MoSeTe (space group P3m1), +3% shear strain between [11-20] and [0001] / rev-vdW-DF2 / ⟨d_NN⟩: 2.608 Å / shortest Te–neighbor distance in the first coordination shell: 2.716 Å / distance from tellurium to the furthest atom in its first coordination sphere: 2.724 Å